Computed values

When a Ga atom (neighbours O at 1.80, 1.87, 1.89 and 1.90 Å; nearest metal Ga at 2.94 Å; 2.37 Å from the defect) at interstitial H (charge +1; as a hydroxyl; nearest metals Ga at 2.4 Å, Ga at 2.6 Å, Ga at 2.6 Å, Ga at 3.1 Å and Ga at 3.4 Å) in Ga2O3 (amorphous) is calculated with LAK ΔSCF on r2SCAN geometries (remark: not checked against measurements; a learned potential made the glass; includes a lasting rearrangement of the glass; without the cell's charged background, about 0.2 eV higher per unit of positive charge), the ΔBE(Ga 2p) relative to the Ga mean in the defect-free film is 0.43 eV.

When vacancy-assisted lanthanum migration in tungsten silicide (I4/mmm, #139) (on Si's site, paired with a vacancy of Si) is calculated with PBEsol on r2SCAN geometries (remark: not checked against measurements; may not be converged with the cell's size), the impurity–vacancy binding energy (positive if attractive) is 2.54 eV.

We ran rev-vdW-DF2 on Ni_Al antisite 4.2 Å below the Al/Ni-terminated NiAl(110) surface and found that its Ni height above the topmost atoms of the clean surface is -4.20 Å, its off-center displacement of Ni is 0.03 Å, its distance between Ni and its nearest Ni neighbour is 2.51 Å, its Ni–Al nearest-neighbour distance is 2.78 Å, its q_Bader(Ni) is -0.23 e and its maximum host-atom displacement Δr_max is 0.09 Å.

We ran PBEsol on a single W adatom on one layer of pseudomorphic W on Mo(110) (remark: not checked against measurements; the added element's arrangement is assumed) and found that its adatom migration barrier for hopping in the most favorable direction is 0.922 eV.

We ran HSE06 on r2SCAN geometries on Si3Ge (P-4m2) with C on 12.5% of the Ge sites (1.5×10²¹ cm⁻³) (ordered alloy, periodic array of neutral dopants, at the undoped r2SCAN lattice, no spin-orbit coupling) (remark: not checked against measurements) and found that its zone-folding-corrected conduction-band group velocity relative to the undoped band's, at the Fermi level that one electron per dopant would give is 0.95, its conduction-band spectral weight after unfolding, at the energy one electron per impurity atom would reach is 89 %, its site-projected CB weight on C (at the filling level for 1 electron/dopant) is 3.6 % and its contribution of the replaced host atom to the conduction band before doping, at the Fermi level for one electron per dopant is 4.5 %.

We ran harmonic transition-state theory on rev-vdW-DF2 on cleavage of hydrogen from surface-bound MoH2, with MoH and H both staying adsorbed, on Mo5Si3(110) terminated by silicon (remark: this method missed its lab check on barriers) and found that its log10 k_f(200 °C) in s⁻¹ is 12.9, its log10 k_f(300 °C) in s⁻¹ is 12.9, its log10 k_f(400 °C) in s⁻¹ is 13.0 and its log10 of the reverse rate constant in s⁻¹ at 300 °C, per site at unit coverages is 12.7.

We ran r2SCAN + transition-state theory with r2SCAN vibrations on ZrAl (Cmcm, #63) (0.2 at.% excess Al) (remark: this method missed its lab check on diffusion in compounds; a lower path may exist) and found that its Arrhenius activation energy of the b-axis net-transport diffusion coefficient (not the tracer one) of Zr at 300 °C is 4.09 eV, its log10 D_Zr (cm²/s) at 100 °C, ∥ b, net transport, not tracer is -58.8, its log10 D_Zr (cm²/s) at 300 °C, ∥ b, net transport, not tracer is -39.5, its log10 D_Zr (cm²/s) at 400 °C, ∥ b, net transport, not tracer is -34.1, its frequency factor D_0 of the zirconium net-transport diffusivity (not the tracer value), b-axis direction is 0.0003 cm²/s and its V_a of D_Zr parallel to the b-axis (net-transport diffusivity, not tracer) is 0.82 atomic volumes.

When a C atom (in C10H10ClHf; bonded to H, 2 C and Hf; one of 10 alike) of the adsorbed product of the step O-H* + HfCp2Cl2 → O-Hf(C5H5)2Cl* + HCl on (101)-oriented α-cristobalite SiO2 with a single-silanol surface concentration of 4.9 × 10¹⁴ cm⁻² (coverage 0.61 per nm²) is calculated with r2SCAN+rVV10 (remark: the product may have lower forms), the C–H bond length is 1.08 Å, the bond distance R(C–C) is 1.42 Å, the C–Hf bond length is 2.47 Å and the height above the topmost non-hydrogen atom of the adsorbate-free surface is 2.3 Å.

We ran HSE06 on r2SCAN+rVV10 geometries on Nd-doped antipolar orthorhombic Pbca HfO2 with 6.25% Nd on the cation sites and 1.56% charge-compensating O vacancies on the O sites (stress-free, one quasi-random Hf30Nd2O63 cell) (remark: not checked against measurements) and found that its relative energy (polar Pca2_1 phase = 0) is -9.2 meV per formula unit.

We ran ωB97M-V/SMD//B3LYP-D4 with 12 explicit outer waters on the aqueous equilibrium [CrO3(OH)]⁻ + HF ⇌ [CrO3F]⁻ + H2O (remark: not checked against measurements, and ωB97M-V/SMD's mean absolute error on binding constants is 1.8 log units) and found that its log10(K_eq) at T = 25 °C is 1.0 and its standard molar Gibbs energy of reaction at 25 °C is -5.7 kJ mol⁻¹.

We ran PBEsol ΔSCF on r2SCAN+rVV10 geometries on an O atom (in CH3O2; bonded to H and C) of reacted HCOOH (turned into CH3O2 (with H from the slab, on Si)) on (100)-oriented Si0.5Ge0.5 in the 2×1 dimer reconstruction with one chemisorbed H at every dimer atom (coverage 0.82 per nm²) (remark: not checked against measurements; one random arrangement of the alloy; other products may be lower) and found that its O 1s binding energy shift relative to O bonded to H and C in gas-phase HCOOH is -3.36 eV.

When the reaction H2O* + O* → 2 OH* on Si-terminated C49-TiSi2(021) (axes a < c < b) is calculated with harmonic transition-state theory on RPBE//rev-vdW-DF2, the log10(k_f/s⁻¹) at 200 °C, per site at unit coverages is 10.8, the log10(k_f/s⁻¹) at 300 °C, per site at unit coverages is 10.9, the log10(k_f/s⁻¹) at 400 °C, per site at unit coverages is 11.0 and the log10 of the reverse rate constant in s⁻¹ at 300 °C, per site at unit coverages is 3.9.